Calculated properties

Task: estimate the r2SCAN ΔSCF result for Al on Ge's site next to N on Ge's site in diamond-cubic Ge (space group Fd-3m) (at the measured lattice, charge 0, atom: N with 1 Al at 2.01 Å and 3 Ge at 2.11 to 2.12 Å, part of the defect) (remark: such values missed their lab check; one k-point can split like atoms by about 0.3 eV).
Answer: initial-state part of the N 1s shift (relative to N on Ge's site at charge -1) 1.47 eV

Q: What does r2SCAN ΔSCF on r2SCAN+rVV10 geometries give for an N atom (in C8H24N4Ta; bonded to 2 C and Ta; one of 3 alike) of reacted Ta(NMe2)5 (split into C8H24N4Ta (on Mo and O) and C2H6N (on Mo)) on Mo(110), with half a layer of O in threefold hollows (2×1) (coverage 0.89 per nm²) (remark: not checked against measurements; other products may be lower)?
A: The initial-state part of the N 1s shift (relative to N bonded to 2 C and Ta in gaseous Ta(NMe2)5, the mean over its unlike such atoms, after adding the adsorbate-free surface's work function) is 2.43 eV.

Task: estimate the r2SCAN ΔSCF on r2SCAN+rVV10 geometries result for an N atom (bonded to N) of intact adsorbed N2O on hydroxyl-covered monoclinic HfO₂(1̄11) with OH densities of 2.3 nm⁻² (terminal) and 2.3 nm⁻² (bridging) (surface coverage 0.76 nm⁻²) (remark: not checked against measurements).
Answer: initial-state part of the N 1s shift (relative to N bonded to N in gaseous N2O) 0.68 eV

Task: estimate the r2SCAN ΔSCF on r2SCAN+rVV10 geometries result for an N atom (in C3H9AlN; bonded to 3 C and Al) of reacted AlH3(NMe3) (split into C3H11AlN (on O and Ru) and H (on Ru)) on Ru(0001)-(2×2) with 0.25 ML of O in hcp sites (surface coverage 0.99 nm⁻²) (remark: not checked against measurements; other products may be lower).
Answer: initial-state part of the N 1s shift (relative to N bonded to 3 C and Al in gaseous AlH3(NMe3), after adding the adsorbate-free surface's work function) 1.84 eV

Q: What does r2SCAN ΔSCF on r2SCAN+rVV10 geometries give for an N atom (bonded to 2 C and Si, and to Ti of the surface) of intact adsorbed trimethyl(pyrrolidino)silane on TiN(100) (clean surface) (surface coverage 0.86 nm⁻²) (remark: its lab check passed, but had no case like this)?
A: The initial-state part of the N 1s shift (relative to the substrate's own line) is 1.41 eV.

Task: estimate the PBEsol ΔSCF on HSE06 geometries result for an N atom (bonded to 1 H at 1.01 Å and 2 Si at 1.71 to 1.75 Å; 5.1 Å from the defect's centre; 2.9 Å into the amorphous Si3N4 from the interface) at an N vacancy (charge 0; spin moment 1 μB; 5.8 Å into the amorphous Si3N4 from the interface) in a stack of SiO₂/Si₃N₄ (remark: atoms' shifts narrowly missed their lab check; one small model of the interface; atoms move off their sites).
Answer: initial-state part of the N 1s shift (relative to the same atom without the defect) 0.15 eV and final-state (screening) part of the N 1s shift (relative to the same atom without the defect) -0.05 eV

Task: estimate the r2SCAN ΔSCF on r2SCAN+rVV10 geometries result for an N atom (bonded to 2 C and Si) of intact adsorbed SiH(NMe2)3 on RuAl(110) (clean surface) (surface coverage 1.00 nm⁻²) (remark: not checked against measurements; at best metastable, as a reacted form is lower).
Answer: initial-state part of the N 1s shift (relative to N bonded to 2 C and Si in gaseous SiH(NMe2)3, after adding the adsorbate-free surface's work function) 1.95 eV

Task: estimate the r2SCAN ΔSCF on r2SCAN+rVV10 geometries result for an N atom (in C6H16HfN2; bonded to 2 C and Hf; one of 2 alike) of the adsorbed product of the step O-H* + O-Hf(NEtMe)3* → (O)2Hf(NEtMe)2* + HNEtMe (earlier: Hf(NEtMe)4 binds at O-H and loses NEtMe as HNEtMe) on hydroxylated hexagonal La2O3(0001), with 10.0 OH per nm² (coverage 0.83 per nm²) (remark: not checked against measurements; one of several forms of this termination; the surface is metastable, as it has a lower form; the product may have lower forms).
Answer: initial-state part of the N 1s shift (relative to N bonded to 2 C and Hf in gaseous Hf(NEtMe)4) -1.20 eV

Task: estimate the r2SCAN ΔSCF on r2SCAN+rVV10 geometries result for an N atom (in C5H9N2, which has no bond to the surface; bonded to 3 C; one of 2 alike) of reacted 1,3-dimethylimidazol-2-ylidene (turned into C5H9N2 (with H from the slab, with no bond to the surface)) on 4H-SiC(0001), with one OH on each top Si atom (coverage 1.02 per nm²) (remark: not checked against measurements; an idealized termination; other products may be lower).
Answer: initial-state part of the N 1s shift (relative to N bonded to 3 C in gaseous IMe) 2.76 eV

Q: What does r2SCAN ΔSCF on r2SCAN+rVV10 geometries give for a surface N atom (bonded to 2 H, and to O of the adsorbate; donating an H bond to N; 0.5 Å above the adsorbate-free surface's top heavy atom) beside reacted atomic O (turned into H2NO (with NH2 from the slab, on Si)) on β-Si₃N₄(101̄0) surface with 4.5 NH₂ and 4.5 NH groups per nm² (surface coverage 0.76 nm⁻²) (remark: its lab check passed, but had no case like this; other products may be lower)?
A: The initial-state part of the N 1s shift (relative to the substrate's own line) is 2.33 eV.

Task: estimate the r2SCAN ΔSCF on r2SCAN+rVV10 geometries result for an N atom (in C3CoNO4; bonded to O and Co, and to Si of the surface) of reacted Co(CO)3(NO) (inserted into a surface Si-Si bond) on dimerized Si(100) (2×1) with a monolayer of H, one on each dimer atom (surface coverage 0.85 nm⁻²) (remark: not checked against measurements; other products may be lower).
Answer: initial-state part of the N 1s shift (relative to N bonded to O and Co in gaseous Co(CO)3(NO)) -3.03 eV

Q: What does PBEsol ΔSCF on HSE06 geometries give for an N atom (bonded to 3 Si at 1.74 to 1.78 Å; 2.9 Å from the defect's centre; 4.2 Å into the amorphous Si3N4 from the interface at the Ga face (0001) of GaN) at an N vacancy (charge 0; spin moment 1 μB; 5.1 Å into the amorphous Si3N4 from the interface at the Ga face (0001) of GaN) in a stack of polar-oriented GaN with Si₃N₄ overlayers (remark: atoms' shifts narrowly missed their lab check; one small model of the interface; includes a wider rearrangement of the stack; atoms move off their sites)?
A: The initial-state part of the N 1s shift (relative to the same atom without the defect) is 0.36 eV and the final-state (screening) part of the N 1s shift (relative to the same atom without the defect) is -0.37 eV.